Computed values

a single interstitial Ta atom in a-Si3N4 (total cell charge +1, mean over cells of the lowest-energy site) was studied in DFT-r2SCAN (remark: this method missed its lab check; a learned potential made the glass; the guest binds to a flaw of the glass in some cells), where its shortest Ta–X distance (X = any atom) equals 1.98 Å.